Q: What does HSE06 give for RhPtAl2 (space group Pmmm)?
A: The density of states within about 0.2 eV of the Fermi level is 0.236 states/eV per atom and the mean Fermi velocity is 8.457 10⁵ m/s.

Task: estimate the HLE17 result for Sc4RuIr3 (space group I4/mmm).
Answer: calculated band gap 0.00 eV

Task: estimate the r2SCAN result for LiCaCoH6 (space group F-43m) (-1% (110) biaxial strain).
Answer: calculated smallest direct gap 2.543 eV

Task: estimate the r²SCAN+D3(BJ)-ATM result for ZnGeO3 (zinc metagermanate) (space group Amm2) ([010] axis strained uniaxially by +1.6%).
Answer: volume 14.1 Å³ per atom

Task: estimate the PBE0 result for InGa3P3Sb (space group P3m1).
Answer: calculated smallest direct gap 0.945 eV

Task: estimate the r2SCAN result for Sc2ZrN2 (space group Immm).
Answer: resistivity at 300 K 28.0 μΩ cm

Task: estimate the LDA result for Mg3Ir2ZnSi2 (space group P3m1).
Answer: volume 15.5 Å³ per atom

Task: estimate the HSE06 result for TaTi3Si2Ge2 (space group Pm).
Answer: calculated band gap 0.00 eV

Task: estimate the r²SCANh result for MgAg2Te2 (space group P-3m1).
Answer: calculated band gap 1.49 eV

Task: estimate the PBEsol result for KCaYF6 (space group P-6).
Answer: energy of formation -3.79 eV per atom

Q: What does r2SCAN give for Ba2HfZrSi2O10 (space group P-1)?
A: The energy of formation is -3.41 eV per atom.

Task: estimate the mBEEF result for La3AlO (space group Pm-3m).
Answer: density of states within about 0.4 eV of the Fermi level 0.696 states/eV per atom